single Cu adatom on one layer of pseudomorphic W on Mo(110)
functional: r2SCAN+rVV10
remark: this method missed its lab check on metal adatoms; the added element's arrangement is assumed
atomic adsorption energy with respect to the isolated atom (negative means binding): -3.977 eV

cleavage of chlorine from surface-bound MoCl<sub>5</sub>, with MoCl<sub>4</sub> and Cl both staying adsorbed, on Mo<sub>5</sub>Si<sub>3</sub>(110) terminated by silicon
functional: r2SCAN+rVV10//rev-vdW-DF2
remark: the same calculation in rev-vdW-DF2 missed its lab check; it probably has a faster way to split
E<sub>a</sub> from the adsorbed reactant: 0.13 eV
TS energy vs. gas-phase reactant: -3.99 eV

gas-phase dissociation SbH2(OiPr) → SbH(OiPr) + H
functional: ωB97M-V//ωB97X-D3(BJ)
remark: not checked against measurements
bond dissociation energy (BDE) at 0 K: 2.69 eV

two-atom system of uncharged Ca and W in free space, lowest-energy spin-unrestricted solution found
functional: scalar-relativistic r2SCAN
⟨S²⟩ at 0.7 Å: 0.00
⟨S²⟩ at 0.8 Å: 0.00
⟨S²⟩ at 0.9 Å: 2.01
⟨S²⟩ at 1 Å: 2.01
⟨S²⟩ at 1.1 Å: 2.01
⟨S²⟩ at 1.2 Å: 2.01

the Σ15 (5-12)[11-2] symmetric tilt grain boundary in fcc Ir
functional: PBEsol + spin-orbit coupling + Landauer transport
remark: the same calculation in r2SCAN missed its lab check
AR: 0.547 fΩ m²
average probability of electron reflection: 51.6 %
Landauer conductance per unit cross-sectional area: 0.9422 ×10¹⁵ S/m²

gaseous AsHMe, name: hydrido(methyl)arsenic
functional: r2SCAN-D4//ωB97X-D3(BJ)
remark: not checked against measurements
VIE: 8.77 eV
electron affinity at the fixed neutral geometry: 0.76 eV
AEA: 0.83 eV
anion vertical electron detachment energy (VEDE): 0.83 eV

Al (aluminum) (Fm-3m, No. 225), complex formed by two interstitial hydrogen atoms, pair at 4.00 Å in a cell of 108 lattice sites, no bridging host atoms, 4 Al in the first shell of each H
functional: DFT (r2SCAN)
remark: not checked against measurements
binding energy (positive for attraction): 0.006 eV

P2O5-SiO2 glass with an atomic ratio Si:P of 8:1 (model composition Si<sub>32</sub>P<sub>4</sub>O<sub>74</sub>), one Ne atom, static structure, most stable location in one simulation box, center-to-nearest-atom distance in undisturbed glass: 3.08 Å, shortest contact: Ne···O 3.09 Å
functional: r2SCAN+rVV10
remark: the glass is a bond-switching model
harmonic vibrational frequency of the guest's highest mode with the glass atoms frozen: 60 1/cm
guest harm. vib. freq. (2nd highest, glass fixed): 40 1/cm
3rd highest harmonic vibrational wavenumber of the guest in the rigid glass: 40 1/cm

the gas-phase reaction Bi(OSiMe3)3 → Bi(OSiMe3)2 + OSiMe3
functional: a collision-limit estimate on ωB97M(2)//PBE0-D3(BJ)
remark: not checked against measurements
log10(k∞,max/s⁻¹) at 200 °C: -19.2
log10(k∞,max/s⁻¹) at 300 °C: -12.2
log10(k∞,max/s⁻¹) at 400 °C: -7.3

clean Cu(111), reaction HexSH → C6H13S* + H* (by S-H scission; HexSH = hexanethiol), 0.88 nm² supercell
functional: r2SCAN+rVV10
remark: this method missed its lab check on barriers
transition-state energy relative to the separated reactants: -0.98 eV

transition state of the gas-phase ligand exchange Rh(Me-amd)(CO)2 + BH3 → RhH(CO)2 + BH2N(C(CH3)(NCH3))(CH3), singlet path, step 2 of 2; Me-amd: N,N'-dimethylacetamidinate
functional: ωB97X-D3(BJ)
imaginary frequency magnitude: 123 1/cm
Hirshfeld partial charge summed over the first reactant's atoms: 0.15 e

Si<sub>4</sub>O<sub>5</sub>N<sub>2</sub> on (001) silicon, Si dangling bond (backed by three Si, a model of the Pb1 centre) near the interface, 1.0 Å into the Si from interface 2, total charge 0, reaction: Si-H + HF → Si-F + H2
functional: DFT (r2SCAN)
remark: one path at one site in one model; only H's modes are counted; not checked against measurements
zero-point energy contribution to the forward reaction barrier for hydrogen (¹H): -0.120 eV
zero-point energy contribution to the forward reaction barrier for deuterium: -0.085 eV
ΔZPE‡_rev (H): -0.034 eV
zero-point correction to the reverse barrier with deuterium: -0.024 eV
ΔE<sub>ZPE</sub> (reaction, H): -0.087 eV
zero-point energy correction to the reaction energy, with deuterium: -0.061 eV

elementary step CH<sub>2</sub>CHO* + * → CHCHO* + H* on W(110)
functional: harmonic transition-state theory on rev-vdW-DF2
remark: this method missed its lab check on barriers
log10 of the rate constant of the forward reaction in s⁻¹ at 200 °C: 9.7
log10 of the rate constant of the forward reaction in s⁻¹ at 300 °C: 10.3
log10 of the rate constant of the forward reaction in s⁻¹ at 400 °C: 10.7
300 °C reverse rate constant per site at unit coverages, log10(k/s⁻¹): 4.5

one hafnium atom on a suspended hexagonal BN single layer with one boron monovacancy
functional: rev-vdW-DF2 on r2SCAN+rVV10 geometries
remark: not checked against measurements; leaving the opening costs more
activation energy for penetration of the sheet from the site where it lands: 2.12 eV

4H-SiC (space group P6₃mc) in which Bi replaces 2.78% of the Si atoms (1.3×10²¹ cm⁻³), periodic neutral impurity centers of 3m symmetry, pseudo-cubic site with a first shell of 4 C, pristine r2SCAN lattice vectors, non-SOC calculation
functional: TASK on r2SCAN geometries
remark: not checked against measurements; another form is close in energy, and other methods may prefer it; its carriers are neither clearly free nor bound
doping-induced energy shift of the bottom level of the split CB edge manifold: -0.344 eV
unfolding weight of the lowest-energy CBM sublevel: 44 %
shift of the second-lowest split CBM level upon doping: 0.031 eV
spectral weight of the second-lowest level of the split conduction band edge: 47 %

oxidative attack of H<sub>2</sub>SO<sub>5</sub> on the Si–Ge bond of the SiH<sub>2</sub>(GeH<sub>3</sub>)–GeH<sub>3</sub> cluster model of SiGe in water, one-step oxidation mechanism, with 3 additional explicit waters, etchant as a preformed complex at 1 M
functional: ωB97M-V/SMD//B3LYP-D4
remark: this method missed its lab check; ωB97M-V's barriers for Ge and SiGe are far above those from measured etch rates
gas-phase electronic component of the free-energy barrier at 25 °C: 77.0 kJ mol⁻¹
implicit-solvent correction to the activation free energy at 25 °C: 12.7 kJ mol⁻¹
ZPE contribution to ΔG‡ at 25 °C: -2.6 kJ mol⁻¹
thermal contribution to the activation enthalpy (excluding zero-point energy) at 25 °C: 3.1 kJ mol⁻¹
entropy correction (-TΔS) to the Gibbs activation energy at 25 °C: 46.6 kJ mol⁻¹

isolated S adatom on Ru(0001)
functional: DFT (PBEsol)
remark: the same calculation in r2SCAN+rVV10 missed its lab check on barriers
E<sub>a</sub> for hopping along the fast-diffusion direction: 0.506 eV

bare amorphous InGaZnO4, Cl atom (in BCl2; bonded to B) of reacted BCl3 (split into BCl2 (on O and Zn) and Cl (on Ga)), coverage 0.86 per nm²
functional: r2SCAN on r2SCAN+rVV10 geometries
remark: one small patch, and a learned potential made the glass; other products may be lower
Bader charge on Cl in the ground state: -0.68 e
Bader charge of Cl with the core hole (hole charge included): 0.07 e
adsorbate's uptake of Bader electrons in response to core ionisation (overstates the charge transfer): 0.20

amorphous AlF3, ligand transfer F* + HCl → Cl* + HF, which hands Cl to a top Al atom (originally bonded to 5 F), 1.39 nm² cell
functional: rev-vdW-DF2//r2SCAN+rVV10
remark: r2SCAN+rVV10 missed its lab check on barriers; a higher saddle may lie on the way; one site of one small amorphous model; the barrier may be largely the molecule's release from another site
activation energy from the adsorbed state: 0.89 eV
transition-state energy relative to the separated reactants: 0.19 eV
E<sub>TS</sub> − E<sub>products</sub>(ads): 0.05 eV
overall activation energy with desorption included, taken as the largest climb from any state to a later one: 1.03 eV

Mg-doped polar orthorhombic ZrO<sub>2</sub> (Pca2₁) with Mg on 3.12% of cation sites and charge-compensating vacancies on 1.56% of O sites, (001) film under -3% biaxial strain, one quasirandom Zr<sub>31</sub>MgO<sub>63</sub> supercell, lowest of the unconstrained polarization-reversal paths found, 32 f.u. reversed
functional: DFT (r2SCAN)
remark: not checked against measurements; the path passes a structure below both polar states
transition-state energy for polarization switching, relative to the initial polar state: 23.4 meV per formula unit

compacted SiO<sub>2</sub> glass, one Ne atom, at the minimum-energy site of one simulation cell, centre 2.77 Å from the closest atom of the guest-free glass, closest contact Ne···O = 2.79 Å
functional: r2SCAN on r2SCAN+rVV10 geometries
remark: not checked against measurements; the glass is a bond-switching model
ΔE<sub>sol</sub> (free gas → dissolved state, negative if exothermic): -0.03 eV

a shorted capacitor of tetragonal (P4mm) PbTiO3 (001) between Pt(001) electrodes, 17 cation planes thick, ending in PbO, fcc Pt strained to fit the film, abrupt single-domain model, with Ca in place of all the outermost cations at its top interface, polarized away from the top interface
functional: RPBE on r2SCAN+rVV10 geometries
remark: not checked against measurements
change in the top electron barrier on going from the stoichiometric to the off-stoichiometric interface: 0.18 eV

amorphous Al<sub>2</sub>O<sub>3</sub>/amorphous In<sub>3</sub>GaZn<sub>2</sub>O<sub>8</sub> heterostructure, O vacancy (charge 0; 0.1 Å into the amorphous In3GaZn2O8 from the interface; nearest its centre are In at 1.6 Å, Ga at 1.8 Å and Al at 2.1 Å) in a stack
functional: PBEsol on HSE06 geometries
remark: atoms' shifts narrowly missed their lab check; one small model of the interface; not converged with the cell's size
defect-induced initial-state Ga 2p CLS of a single atom at 3.4 Å from the centre of the defect: 0.05 eV
defect-induced initial-state In 3d CLS of a single atom at 3.5 Å from the centre of the defect: -0.02 eV
defect-induced chemical shift of the oxygen 1s binding energy (initial state, one atom, lower-valued of 2 environments at 3.6 Å from the defect centre): -0.09 eV
defect-induced O 1s XPS binding energy shift in the initial-state approximation for the one atom of the higher-valued of 2 types located 3.6 Å from the center of the defect: 0.00 eV
defect-induced initial-state Al 2p CLS of a single atom at 3.7 Å from the centre of the defect: 0.04 eV

wurtzite aluminum nitride, C-vacancy pair (CN–VN), charge +3, spin 1/2, about Cs symmetry, nucleus: Al with 3 N at 1.87 to 1.88 Å and 1 C at 2.08 Å, 2.08 Å from the atom with the most spin, mean of 2 alike
functional: PBEsol on HSE06 geometries
remark: the isotropic part lacks core polarization
²⁷Al Fermi contact coupling A<sub>iso</sub>: 12.5 MHz
axial part b of the aluminum-27 hyperfine interaction (A∥ = A<sub>iso</sub> + 2b): 9.80 MHz

a-Si<sub>3</sub>N<sub>4</sub> with an areal density of 4.3 per nm² for NH<sub>2</sub> and 4.3 per nm² for NH, reaction Mo(CO)6 → MoC6O6(NH2)* (in which the surface's Si-N bond parts, with what it took from the surface in brackets) at a full inhibitor layer of methanesulfonic acid (bound by MeSO3H + NH2* → CH3SO3* + NH3; 3.4 per nm²), surface cell area 1.16 nm², p = 10 Pa
functional: transition-state theory on rev-vdW-DF2//r2SCAN+rVV10
remark: not checked against measurements; an unconfirmed saddle; its edge-sharing tetrahedra may be unusually reactive; one patch of a glass that a learned potential made; the slab has a lower form; with estimated vibrations
log10 of the rate constant from the adsorbed state in s⁻¹ at 250 °C: -11.1

non-crystalline Ga<sub>2</sub>O<sub>3</sub>, Ga atom (neighbours O at 1.90, 1.92, 1.93, 2.05 and 2.12 Å; nearest metal Ga at 2.90 Å; 3.71 Å from the defect) at an O vacancy (charge +1; the missing O was bonded to 3 Ga; nearest metals Ga at 1.7 Å, Ga at 2.0 Å, Ga at 2.3 Å, Ga at 3.3 Å and Ga at 3.3 Å)
functional: DFT (r2SCAN)
remark: a learned potential made the glass; this form is never the stable one in HSE06
atomic s spin population ρ<sub>s</sub> in the PAW sphere: 0.004 electrons
α minus β p-electron population in the atom's PAW sphere: 0.002 electrons
n<sub>d</sub>↑ − n<sub>d</sub>↓ in the atom's PAW sphere: 0.000 electrons

gas-phase reaction Si(CH3)3(OCH3) + HOSiH2OSiH2OH → Si(CH3)3(OSiH2OSiH2OH) + CH3OH, second reactant: a molecular model of a pair of neighbouring silanols; surface modeled: silica
functional: CCSD(T)//ωB97X-D3(BJ)
remark: not checked against measurements
298 K reaction enthalpy: -20.8 kJ mol⁻¹

polar o-phase of HfO<sub>2</sub> (Pca2₁), (001) film, biaxial strain ε = -1%, lowest-lying unconstrained +P to −P path found, 32 f.u.
functional: DFT (PBEsol)
remark: not checked against measurements
transition-state energy for polarization switching, relative to the initial polar state: 32.8 meV per formula unit

first transition state in the aqueous cleavage of the Si-O bond of Si(OH)2-O in the ring Si(OH)2O(SiH2O)2 (a cluster model of strained SiO2) by water (helped by H3PO4), 3 further explicit waters, etchant at 1 mol/L, associative path; at this point: Si-O forms
functional: B3LYP-D4/C-PCM
length of the Si–O bond to the leaving group: 1.705 Å
imaginary frequency magnitude: 119 1/cm
d(Si–O) of the forming bond: 2.312 Å
bond angle between the attacking and departing groups: 175 degrees

gaseous SiH3(iPr-amd), name: (N,N'-diisopropylacetamidinato)silane
functional: ωB97X-D3(BJ)
zero-point energy: 7.422 eV

the gas-phase reaction Ru(EtCp)2 → Ru(EtCp) + EtCp
functional: ωB97M(2)//PBE0-D3(BJ)
remark: not checked against measurements; far from the other functionals
bond strength as the dissociation enthalpy at T = 298 K: 628.1 kJ mol⁻¹

aqueous conversion of [Sn(C2H4NO2)(OH)3(H2O)] (distorted octahedral, singlet, ligand bound by 1 amine N and 1 carboxyl O) to [Sn(C2H4NO2)(OH)3] (trigonal bipyramidal, singlet, ligand bound by 1 amine N and 1 carboxyl O), balanced by liquid water; ligand, in any protonation state: glycinate
functional: LC-ωPBE-D3(BJ)/SMD//B3LYP-D4 with no outer waters
remark: not checked against measurements
ΔG° at 25 °C: 16.5 kJ mol⁻¹